DFT results

ordered Co2Hf0.5Zr0.5Si2 [Cmmm] was studied in r²SCAN, where its mean atomic volume equals 13.2 Å3/atom.

Within HSE, BeCu2Cl4 [I-42m] (pressurized to 8 GPa) is found to have a mean atomic volume of 17.3 Å3/atom.

Al2NP [R3m] ((0001) plane strained biaxially by -2.4%) was studied in r2SCAN+rVV10, where its mean atomic volume equals 14.4 Å3/atom.

Within GGA-PBEsol, GaBN2 [Cm] is found to have a mean atomic volume of 8.4 Å3/atom.